Crystal & Case & Theory & Ionisation energy [eV] \\
\hline
InS$_{2}$Sc & thin (11$\bar{2}$0)-oriented layer, ~7 Å thick, indexed on the ordered crystal's axes & DFT-HSE06 & 5.22 \\